gaseous Sc(OH)(OiPr)2⁻, doublet, anion of: hydroxodiisopropoxoscandium by ωB97X-D3(BJ) => zero-point energy 5.629 eV
gaseous W(CO)5(CNMe)⁻, doublet, in loosely held pieces, anion of: pentacarbonyl(methyl isocyanide)tungsten by ωB97X-D3(BJ) => zero-point energy 2.354 eV
gaseous Co(CO)2(NO)(PMe3), name: dicarbonyl(nitrosyl)(trimethylphosphine)cobalt by ωB97X-D3(BJ) => zero-point energy 3.800 eV
gaseous Cr(CO)4(SMe2)⁺, doublet, cation of: tetracarbonyl(dimethyl sulfide)chromium by ωB97X-D3(BJ) (remark: a ground state's spin is unsure) => zero-point energy 3.038 eV
gaseous Cu(hfac)2⁻, singlet, anion of: bis(hexafluoroacetylacetonato)copper by ωB97X-D3(BJ) => zero-point energy 3.613 eV
gaseous Ga(NH2)(NHtBu)2⁺, doublet, cation of: amidobis(tert-butylamido)gallium by ωB97X-D3(BJ) => zero-point energy 8.227 eV
gaseous Mo(CO)5(SMe2)⁺, doublet, cation of: pentacarbonyl(dimethyl sulfide)molybdenum by ωB97X-D3(BJ) => zero-point energy 3.248 eV
gaseous LaCl2(OSiMe3)⁻, doublet, anion of: dichloro(trimethylsiloxo)lanthanum by ωB97X-D3(BJ) => zero-point energy 3.169 eV
gaseous Y(vinyl)3, name: trivinylyttrium by ωB97X-D3(BJ) => zero-point energy 3.317 eV
gaseous CoCp(PF3)⁻, doublet, anion of: (cyclopentadienyl)(trifluorophosphine)cobalt by ωB97X-D3(BJ) => zero-point energy 2.524 eV
gaseous V(OH)(OEt)3, name: triethoxo(hydroxo)vanadium by ωB97X-D3(BJ) => zero-point energy 6.163 eV
gaseous AsMe2(NEt2), name: (diethylamino)dimethylarsine by ωB97X-D3(BJ) => zero-point energy 5.849 eV
gaseous Ni(Me-amd)2, name: bis(N,N'-dimethylacetamidinato)nickel by ωB97X-D3(BJ) => zero-point energy 7.186 eV
gaseous CrCpF⁻, sextet, anion of: (cyclopentadienyl)fluorochromium by ωB97X-D3(BJ) => zero-point energy 2.271 eV
gaseous Co(CF3)(CO)4⁺, doublet, cation of: tetracarbonyl(trifluoromethyl)cobalt by ωB97X-D3(BJ) => zero-point energy 1.269 eV
gaseous Nb(CF3)Cl4, name: tetrachloro(trifluoromethyl)niobium by ωB97X-D3(BJ) => zero-point energy 0.531 eV
gaseous TeMe(NHtBu)⁺, doublet, cation of: (tert-butylamido)(methyl)tellurium by ωB97X-D3(BJ) (remark: the ion is at best metastable) => zero-point energy 4.784 eV
gaseous Sc(NH2)(OiPr)2⁺, doublet, cation of: amidodiisopropoxoscandium by ωB97X-D3(BJ) => zero-point energy 6.013 eV
gaseous TeH(NiPr2), name: (diisopropylamido)hydridotellurium by ωB97X-D3(BJ) => zero-point energy 5.518 eV
gaseous La(OEt)3⁻, doublet, anion of: triethoxolanthanum by ωB97X-D3(BJ) => zero-point energy 5.634 eV
gaseous AlMe2(PH3)⁻, singlet, in loosely held pieces, anion of: dimethyl(phosphine)aluminium by ωB97X-D3(BJ) => zero-point energy 2.534 eV